Calculated properties

| Formula | Space group | System | Theory | Remark | Surface energy γ [J/m2] |
|---|---|---|---|---|---|
| Al2InSb3(032) | C222, No. 21 | - | r²SCAN+rVV10 | - | 0.68 |
| ordered TaCoGe0.5Si0.5(11-2) | P2_1/m, No. 11 | ISPIN = 1 | r²SCAN | - | 2.48 |
| Nb3Al2C | P4132 | (310) surface | r²SCAN | - | 2.57 |
| Ta2Co2GaSb | P-4m2 | (201) surface, no spin | r²SCAN+rVV10 | may be polar | 2.66 |
| Cu2SiTe2Se | Cmc21 | (010) surface | r²SCAN | - | 0.28 |
| NiFeP6(010) | C2/m, No. 12 | ISPIN = 1 | r²SCAN | - | 1.30 |
| Ru2TaZr(110) | Fm-3m, No. 225 | - | r²SCAN+rVV10 | - | 2.26 |
| Ti3In2O7(100) | P2_1/m, No. 11 | - | r²SCAN+rVV10 | - | 0.25 |
| YbPtCu4 | F-43m | (311) surface | r²SCAN | - | 1.50 |
| Cr3O5(023) | Cmcm, No. 63 | - | r²SCAN+rVV10 | - | 1.42 |
| WTa7Ge16(311) | P222, No. 16 | - | r²SCAN | - | 1.16 |
| AlLiB8(011) | Pmn2_1, No. 31 | - | r²SCAN | - | 2.07 |
| Ca4SiTe2 | Cc | (20-1) surface | r²SCAN | may be polar | 0.65 |
| Sn3Au2IrNa3(11-21) | P-62m, No. 189 | - | r²SCAN | - | 0.65 |
| CrGaO3(11-20) | R32, No. 155 | - | r²SCAN+U | - | 1.92 |
| MnCu3As2 | P4/nmm | (001) surface | r²SCAN | - | 0.59 |
| CoAgSbTe3(010) | P2_1, No. 4 | ISPIN = 1 | r²SCAN+rVV10 | - | 0.53 |
| alpha-Sn2Pd(114) | - | - | r²SCAN | - | 0.67 |
| MoTaTe2S2(0001) | R-3m, No. 166 | - | optB86b-vdW | - | 0.22 |
| AgBi11Ta4O28 | P1 | (1-10) surface | r²SCAN | - | 0.65 |
| FeGeO3(100) | C2/m, No. 12 | - | r²SCAN | - | 0.35 |
| AlCoAcLaO6(110) | P4_2/mmc, No. 131 | ISPIN = 1 | r²SCAN | - | 1.80 |
| HgAuTeI | Pmma | (101) surface | r²SCAN+rVV10 | - | 0.31 |
| FeSiAsP | Pnma | (010) surface, no spin | r²SCAN | - | 1.44 |
| DyBO3(10-17) | R-3c, No. 167 | - | r²SCAN | - | 1.12 |
| Ni3GeN | Pm-3m | (100) surface, no spin | r²SCAN | - | 0.69 |
| Sn2ZnBeAs4(112) | I-4, No. 82 | - | r²SCAN | may be polar | 0.82 |
| YBO3(10-14) | R-3c, No. 167 | - | r²SCAN+rVV10 | - | 1.06 |
| AlMg13Te7Se7(02-21) | R3, No. 146 | - | r²SCAN | - | 0.39 |
| Al2S3(0001) | R3m, No. 160 | - | r²SCAN+rVV10 | may be polar | 0.29 |
| MgNa2SiTe4(100) | I-4, No. 82 | - | r²SCAN+rVV10 | - | 0.38 |
| Pt3NiCs2Ge4(010) | C222, No. 21 | ISPIN = 1 | r²SCAN | - | 0.31 |